Calculated properties

## amorphous InGaZnO4 of low density (4.75 g/cm³), In atom (bonded to 4 O; to 5 O without the defect; 2.86 Å from the defect) at an O vacancy (charge +2; the missing O was bonded to 2 In and 1 Zn; nearest metals Zn at 2.4 Å, Zn at 2.8 Å, In at 2.9 Å, Ga at 3.9 Å and Zn at 4.0 Å)
HSE06 on r2SCAN geometries results
remark: such values missed their lab check, which had only other elements; a learned potential made the glass; includes a lasting rearrangement of the glass; the sign means little, as η is near 1
QCC C_Q for In-115: 265 MHz